First-principles data

We ran WC on Li2Ga2SO3 (Pc) (remark: doubtful: it includes the strain energy of another functional's geometry) and found that its mixing enthalpy with respect to Pna21 LiGaO2 and Pna21 LiGaS2 is 50.82 meV atom⁻¹.